Simulation summary

fcc Rn, started as fcc
functional: DD-r2SCANH
computed direct band gap: 8.275 eV

orthorhombic selenious anhydride (Fdd2)
functional: revM06
computed direct band gap: 6.781 eV

cubic ZrMnCoSn (F4̄3m)
functional: HISS
computed direct band gap: 2.012 eV
shear modulus (VRH average): 132.2 GPa
VRH-averaged elastic modulus E: 321.2 GPa
C11: 355.4 GPa
C12: 104.0 GPa
C44: 136.7 GPa

tetragonal dimercury diiodide (I4/mmm), -2% biaxial strain in the (001) plane
functional: rev-vdW-DF2
computed direct band gap: 1.541 eV

monoclinic C₇H₁₁NO₄ (P2₁), at 4 GPa
functional: vdW-DF3-opt1
computed direct band gap: 4.320 eV

hexagonal InGaO₃ (P6₁)
functional: HSE
computed direct band gap: 3.655 eV
measured: InGaO3 (β-Ga2O3 type, C2/m): band gap = 3.3 eV (approximate)

SiTe2 (I-42d), at 6 GPa
functional: r²SCAN
computed direct band gap: 0.944 eV

rhombohedral GeBiTe₃ (R3̄), on the lattice of SiBiTe3
functional: HSE06+D3
computed direct band gap: 1.005 eV